crystal & space group & system & method & remark & result \\
\hline
CaZn2Cu3 & Cmmm & +1.5% uniaxial strain along [100] & PW91 & doubtful: the k-mesh, or the interpolation on it, may be too coarse & DOS near EF (about ±0.2 eV) 0.445 states/eV per atom \\
GaGe11 & Cm & - & DFT (PBEsol) & - & ρ_calc 6.564 g/cc; ⟨dNN⟩ 2.662 Å; lattice parameter along the a axis 15.97 Å; b-axis lattice constant 5.056 Å; unit-cell edge length c 5.527 Å; conventional unit cell angle β 100.0 deg \\